Calculated properties

RuCl2(CO)3* → RuCl2(CO)2* + CO* on NH/Ru(0001) (NH precoverage = 7.9 nm⁻²), in-plane cell area 1.02 nm² by r²SCAN+rVV10//rev-vdW-DF2 (remark: the same calculation in rev-vdW-DF2 missed its lab check on clean surfaces' barriers; the layer rearranges into a higher form than its reference, and a lower one may exist; the barrier may be too high, as the path starts above the reactants' lowest state) => activation barrier from the adsorbed reactant 0.39 eV
surface reaction CH3OH* → CH2OH* + H* over Ir(111) in the presence of 3.1 adsorbed acac groups per nm², 1.61 nm² cell, acac: acetylacetonate by rev-vdW-DF2 (remark: this method missed its lab check on clean surfaces' barriers; the layer has a lower arrangement that the search missed; the search may have missed a lower arrangement of the layer) => activation barrier from the adsorbed reactant 1.35 eV, energy of the transition state relative to the gas-phase reactant 0.91 eV
dissociation of adsorbed MoO2F2 into adsorbed MoO2F and F on NH-precovered Mo(110) (10.7 NH per nm²), in-plane cell area 1.12 nm² by RPBE//rev-vdW-DF2 (remark: the layer rearranges into a higher form than its reference, and a lower one may exist; the barrier may be too high, as the path starts above the reactants' lowest state) => activation barrier from the adsorbed reactant 0.86 eV
dissociation of adsorbed HCOOH into adsorbed COOH and H on CH2CHCH2-precovered Rh(111) (3.0 CH2CHCH2 per nm²), in-plane cell area 1.01 nm² by rev-vdW-DF2 (remark: this method missed its lab check on clean surfaces' barriers) => activation barrier from the adsorbed reactant 0.35 eV